Simulation summary

Within HSE06, Sr2HfRuO6 (space group P4/mmm) is found to have a magnetic moment of 0.20 μB per atom.

ScHf2TaO8 (space group I-4) (+1% biaxial strain in the (001) plane) was studied in PBE, where its electron effective mass equals 1.75 electron masses.